PtSe₂Te₂V [Cm, monoclinic] (magnetic ordering: UUD) was studied in HSE06+D3(BJ), where its calculated band gap equals 0.00 eV.

Within r²SCAN, Pb₄SSeTe₂ [C2/m, monoclinic] is found to have a lattice constant a of 14.76 Å, a lattice constant b of 4.458 Å, a lattice constant c of 7.720 Å, a density of 7.932 g/cm³, a mean distance to the nearest neighbour of 3.092 Å and a β of the conventional cell of 100.0 °.

Within r²SCAN, CoCuNi₄W₂ [P4/mmm, tetragonal] is found to have a formation energy of 0.29 eV per atom.

HfPt₃Se₆Te₂ [P3m1, trigonal] was studied in rev-vdW-DF2, where its formation energy equals -0.59 eV per atom.

C₁₂H₁₂S₄ [P2₁/c, monoclinic] (at 2 GPa) was studied in r2SCAN+D3(BJ), where its lowest optical phonon at the zone centre (negative if imaginary) equals 27.09 cm⁻¹.

Within HSE, C₂Mo [P6/mmm, hexagonal] (at the lattice parameters of MoB₂) is found to have a calculated band gap of 0.00 eV.

BaIrO₆Pt [P312, trigonal] (+0.5% (0001) biaxial strain) was studied in DFT-LDA, where its calculated band gap equals 0.00 eV.

C₁₈H₄F₄N₄S₄ [P-1, triclinic] (at 1.5 GPa) was studied in HLE17, where its calculated band gap equals 1.38 eV.

CY₃ [R-3m, rhombohedral] was studied in r²SCAN, where its volume equals 25.8 Å³ per atom.

CoCu₃Ni₄ [P2/m, monoclinic] (+1% (001) biaxial strain) was studied in PBEsol+DMFT, where its largest lasting moment of a d shell in the paramagnet equals 1.220 μB, its largest instantaneous moment of a d shell equals 1.698 μB and its mass enhancement of the quasiparticles equals 2.589.

Within r²SCAN, PbSe₃SnZn [I4mm, tetragonal] (at 4 GPa) is found to have a lattice constant a of 4.134 Å, a lattice constant c of 17.01 Å, a density of 7.180 g/cm³, a mean distance to the nearest neighbour of 2.594 Å, a shortest distance from Zn to its first shell of neighbours of 2.437 Å and a longest distance from Zn to its first shell of neighbours of 2.480 Å.

Au₂Ga₂La₃ [C2/m, monoclinic] was studied in r²SCAN, where its density of states within about 0.2 eV of the Fermi level equals 0.698 states/eV per atom.

Within GGA-PBEsol, As₄B₂GaIn [P1, triclinic] (+1.5% (001) biaxial strain) is found to have a volume of 19.2 Å³ per atom.

Hg₂MgSe₃ [Cc, monoclinic] was studied in GGA-PBEsol, where its bulk modulus equals 50 GPa.

Within GGA-PBEsol, Cu₃PtRh₃ [R3m, rhombohedral] (at the lattice parameters of Co₃PtCu₃) is found to have a density of states within about 0.2 eV of the Fermi level of 1.195 states/eV per atom.

BiVSe4 [C2/m] was studied in rev-vdW-DF2, where its mean distance from the V site to its 6 nearest neighbours equals 2.526 Å.

La2Si2O7 [C2/m] was studied in PBEsol+SOC (remark: doubtful), where its hole mass (harmonic mean over directions) equals 1.272 m_e.

Within HISS, Pt₃ReSi₄Y₂ [P-4m2, tetragonal] (+4.5% (001) biaxial strain) is found to have a calculated band gap of 0.00 eV.

Within GGA-PBEsol, FeRh2Te4 [P-1] is found to have a density of states within about 0.4 eV of the Fermi level of 0.625 states/eV per atom and a largest spin moment on one atom of 1.451 μB.

Within DFT-LDA, Cl₄I₂K₂Se [I4/mmm, tetragonal] is found to have a formation energy of -1.21 eV per atom.

Cd₃HgSSe₃ [Pm, monoclinic] was studied in Stillinger-Weber (force field) (remark: without LO-TO splitting), where its highest zone-center phonon frequency equals 351 cm⁻¹.

TiZr2Cu [P4mm] was studied in PET-MAD-S 1.6 (machine-learned potential), where its bulk modulus equals 96 GPa.

GeSSeSn [Pm, monoclinic] ([100], [001] shear strain component = +0.75%) was studied in GW (G₀W₀@r2SCAN), where its calculated smallest direct gap equals 1.044 eV.

MgPb₃Se₄ [I4/mmm, tetragonal] was studied in GGA-PBEsol, where its lowest optical phonon at the zone centre (negative if imaginary) equals -63.19 cm⁻¹, its onset of strong absorption (10 per μm) equals 1.480 eV, its reflectance at 589 nm equals 52.00 %, its refractive index at 589 nm equals 5.282, its extinction coefficient at 589 nm equals 2.134 and its refractive index at 193 nm equals 1.426.